* ClF3 adsorbed on α-cristobalite SiO2(101) with 4.9 single silanols per nm², coverage 0.61 per nm², reacted: split into OHF2Cl (with OH from the surface, unbound) and F (on Si), 1 Cl-F bond opened: r2SCAN+rVV10 (remark: this method missed its lab check; other products may be lower) reactive adsorption energy relative to the gas-phase molecule (negative = exothermic) -1.06 eV
* TaCl5 on the bare p(2×2)-reconstructed Si(100) surface with buckled dimers, coverage 0.85 per nm², reacted: split into TaCl4 (on Si) and Cl (on Si), 1 Ta-Cl bond opened: HSE06-D3//r2SCAN+rVV10 (remark: the same calculation in r2SCAN+rVV10 missed its lab check; other products may be lower) reactive adsorption energy relative to the gas-phase molecule (negative = exothermic) -2.77 eV
* HfBr4 adsorbed on hydroxylated monoclinic HfO2(-111), with 2.3 terminal OH and 2.3 bridging OH per nm², coverage 0.76 per nm², reacted: split into HfBr3 (on Hf and O) and Br (on Hf), 1 Br-Hf bond opened: rev-vdW-DF2//r2SCAN+rVV10 (remark: not checked against measurements; other products may be lower) reactive adsorption energy relative to the gas-phase molecule (negative = exothermic) -2.70 eV